Calculated properties

Calculations on N substituting for O in infinite-layer SrCuO2 (space group P4/mmm) (1 in 16) with AM05 (remark: doubtful: it includes the strain energy of another functional's geometry) yield a substitutional energy of 4.2 eV.

Calculations on a neutral Ga vacancy in Sc4AgZnGa2 (space group R-3m) (32-atom cell) with PBEsol yield a near-Fermi-level density of states (DOS, window half-width ≈ 0.4 eV) of 0.854 states/eV per atom.

With PBEsol, we obtain for a neutral Zn vacancy (site 3 of 3) in MgAu6Zn5 (space group C2/m) (24-atom cell) (remark: doubtful) a near-Fermi-level density of states (DOS, window half-width ≈ 0.4 eV) of 0.250 states/eV per atom.

Calculations on monoclinic Ni-Hf-Ti compound Ni9Hf7Ti2 (space group Cm) with OFR2 yield a calculated band gap E_g of 0.0 eV.

Calculations on a Hf-for-Ti substitution (Hf_Ti) in hexagonal Ti2GaN (titanium gallium nitride) (space group P63/mmc) (1-in-16 replacement) with PBEsol yield a near-Fermi-level density of states (DOS, window half-width ≈ 0.4 eV) of 0.427 states/eV per atom.

With SG4, we obtain for an As-for-S substitution (As_S) (next to 6 Pb) in rhombohedral Pb6SnS7 (lead tin sulfide) (space group R-3) (1-in-28 replacement) a calculated HOMO-LUMO energy gap ΔE_HL of 0.000 eV.

Calculations on a Pb-for-In substitution (Pb_In) in tetragonal La-Au-Zn-In compound LaAuZn2In (space group I-4m2) (1-in-5 replacement) with BEEF-vdW (remark: doubtful: it includes the strain energy of another functional's geometry) yield a substitutional energy of 0.3 eV.

Calculations on the (11-20) surface of RuCo3Cu (space group R3m) (3.8 Å film) with r2SCAN yield a total magnetic moment per atom of 1.3 μB/atom.

With r2SCAN, we obtain for the (10-10) surface of Fe3Co2Pt (space group P-3m1) (14.0 Å film) a work function φ of 4.0 eV.

With N12, we obtain for a (10-10)-oriented trigonal Mg-Hf-Ni-Al compound MgHf2Ni4Al surface (space group P-3m1) (film thickness 7.1 Å) a work function φ of 3.6 eV.

With r2SCAN, we obtain for a (100)-oriented tetragonal Nb-Ni compound Nb8Ni surface (space group I4/mmm) (film thickness 19.1 Å) an average nearest-neighbor distance of 2.704 Å, a film thickness measured between the outermost atomic centers of 17.41 Å and a shortest interatomic distance of 2.342 Å.

With rev-vdW-DF2, we obtain for a (100) thin film of V2WSi2 (vanadium tungsten silicide) (film thickness ~10 Å, plane indexed on the ordered lattice, Nb replacing the outermost V atoms) a near-Fermi-level density of states (DOS, window half-width ≈ 0.2 eV) of 0.694 states/eV per atom.

Calculations on a neutral Zr-on-Ta antisite in ZrTa2 (space group Fd-3m) (24-atom cell) with r2SCAN+SOC yield a near-Fermi-level density of states (DOS, window half-width ≈ 0.4 eV) of 1.678 states/eV per atom.

Calculations on L12 VPt3 with WC yield a near-Fermi-level density of states (DOS, window half-width ≈ 0.4 eV) of 1.020 states/eV per atom, a DOS spin polarization near E_F of 64.95 % and a max. atomic spin moment m_s of 1.382 Bohr magnetons. Experiment gives VPt3 (phase not stated) an ordered moment of 1 μB (for V, 1.7 K, atomically ordered).

Calculations on monoclinic TiCr2Te6 (titanium chromium telluride) (space group C2/m) with rVV10 yield a total magnetic moment per atom of 0.6 μB/atom.

With MVS, we obtain for a (11-20)-oriented surface of trigonal Al2C (aluminum carbide) (space group P-3m1) (film thickness 6.2 Å) a near-Fermi-level density of states (DOS, window half-width ≈ 0.2 eV) of 0.137 states/eV per atom.

With PBEsol+SOC, we obtain for an In-for-Ni substitution (In_Ni) in tetragonal Ca2NiN2 (calcium nickel nitride) (space group I4/mmm) (1-in-6 replacement) a max. atomic spin moment m_s of 0.917 Bohr magnetons and a largest single-atom μ_orb (magnitude) of 0.102 Bohr magnetons.

With r2SCAN, we obtain for a neutral Se-on-Te antisite in Sc4TeSe3 (space group Pmmm) (32-atom cell) a near-Fermi-level density of states (DOS, window half-width ≈ 0.4 eV) of 0.645 states/eV per atom.

With HSE06, we obtain for the (001) surface of InI2 (space group Pnna) (16.6 Å film) a calculated smallest valence-to-conduction band gap at the same k-point of 2.910 eV.

Calculations on trigonal Ni-Au-Cu-Sn compound Ni2AuCuSn4 (space group P-3m1) with HSE06 yield a near-Fermi-level density of states (DOS, window half-width ≈ 0.4 eV) of 0.323 states/eV per atom.

Calculations on orthorhombic BaInAs (barium indium arsenide) (space group Pnma) with SevenNet-0 (machine-learned potential) yield a volume per atom of 33 A^3/atom.

Calculations on P substituting for O in AcOH (space group R-3m) (1 in 8) with r2SCAN yield a calculated widest band gap in the vicinity of the Fermi level of 1.565 eV and a calculated HOMO-LUMO energy gap ΔE_HL of 0.000 eV.

Calculations on a (110) film of MgSc3Ir2 (about 9 Å thick (on the ordered crystal's own axes), with Ni for the outermost Ir) with PBEsol (remark: doubtful) yield a near-Fermi-level density of states (DOS, window half-width ≈ 0.2 eV) of 0.733 states/eV per atom.

Calculations on a (101) thin film of Sr-Ru-Ga compound SrRuGa (≈8-Å-thick layer, indices in the ordered crystal's lattice basis) with HSE06 yield a calculated band gap E_g of 0.0 eV.

With r2SCAN, we obtain for a neutral Sn-on-Mg antisite (Sn_Mg) (10-fold site) in trigonal Sr-Mg-Sn compound Sr2Mg6Sn3 (space group P31m) (calculated in a cell of 33 atoms) a near-Fermi-level density of states (DOS, window half-width ≈ 0.4 eV) of 0.271 states/eV per atom.

With PBEsol, we obtain for a (100)-oriented surface of cubic Rb2MnHgCl6 (rubidium manganese mercury chloride) (space group Fm-3m) (film thickness 10.8 Å) (remark: not the ground state) a max. atomic spin moment m_s of 4.276 Bohr magnetons.

With r2SCAN, we obtain for the (101) surface of CrPt5 (space group P4/mmm) (10.6 Å film) an average nearest-neighbor distance of 2.642 Å, a film thickness measured between the outermost atomic centers of 9.695 Å and a shortest interatomic distance of 2.581 Å.

With LDA, we obtain for a neutral Sn vacancy in CdAl2SnO6 (space group R3) (40-atom cell) a total magnetization of the cell of 4 Bohr magnetons and a max. atomic spin moment m_s of 0.337 Bohr magnetons.

Calculations on K substituting for La (next to 4 Ga and 8 Si) in La2GaSi3 (space group Fmmm) (25% K) with r2SCAN yield a near-Fermi-level density of states (DOS, window half-width ≈ 0.4 eV) of 0.480 states/eV per atom.

Calculations on Pb substituting for As in filled skutterudite LaRu4As12 (space group Im-3) (1 in 24) with MS-PBEl yield a near-Fermi-level density of states (DOS, window half-width ≈ 0.4 eV) of 0.362 states/eV per atom.

With PBEsol, we obtain for Ba2WO3F4 (space group Cc) a heat of formation of -3.2 eV/atom.

With LDA, we obtain for a (001)-oriented orthorhombic Ni-Cu compound NiCu3 surface (space group Pmmn) (film thickness 8.6 Å) a work function φ of 5.2 eV.